DFT results

formula, case, theory, remark, reaction energy for formation from 0.667 TiO2 (rutile) + 0.333 GeO2 (rutile) [meV per formula unit]
"TiO2/GeO2 superlattice (rutile phase, (100) stacking)", "period of 2 + 1 cation planes, relaxed to zero stress", HSE06 on r²SCAN+rVV10 geometries, not checked against measurements, 12.9